First-principles data

PBEsol gives PbSn2Se3 (space group P-3m1) an atomic volume of 27.0 Å³ per atom.

rSCAN predicts that Cs2TaOI5 (space group I4mm) has a computed minimum direct band gap of 1.193 eV.

r2SCAN+D3(BJ) gives TaPtS4 (space group P2/m) (at 0.5 GPa) an atomic volume of 19.6 Å³ per atom.

optPBE-vdW gives tetragonal EuNiGa6 (space group P4/mmm) a total magnetic moment per atom of 0.85 μB/atom.

r2SCAN gives rhombohedral LuKO2 (space group R-3m) an E_form of -2.77 eV/atom.

HSEsol predicts that hexagonal YRu3AlSb (space group P-6m2) has a computed Eg of 0.00 eV.

LDA predicts that monoclinic In2Se5 (space group Cc) has a directionally averaged hole effective mass (harmonic mean) of 1.348 mₑ.

OFR2 gives hexagonal V3Nb3Ge2Si (space group P-62m) (ISPIN = 1) (remark: doubtful: it includes the strain energy of another functional's geometry) an energy relative to the ferromagnetically initialized configuration of 101.7 meV per V atom.

PBEsol predicts that Sc3Fe2Co6Ni (space group R-3m) has a total magnetic moment per atom of 0.82 μB/atom.

r2SCAN+D3(BJ) gives trigonal WNb2S4Se2 (space group P3m1) (biaxially strained by +1.5% in the (0001) plane) a lattice parameter a of 3.371 angstrom, a unit-cell parameter c of 19.05 angstrom, a ρ_calc of 5.809 g/cm3, a nearest-neighbor distance averaged over all atoms of 2.501 angstrom, a shortest W nearest-neighbour distance of 2.544 angstrom and a distance from W to its farthest first-shell neighbor of 2.544 angstrom.

HSE06 gives tetragonal Ti2Co (space group I4/mcm) an E_form of -0.06 eV/atom.

PBEsol predicts that monoclinic MnRh2Ni6 (space group C2/m) has a DOS near EF (about ±0.2 eV) of 1.654 states/eV per atom, an electron spin polarization in an energy window around EF of -3.36 % and a maximum atom-resolved spin moment of 2.646 Bohr magnetons.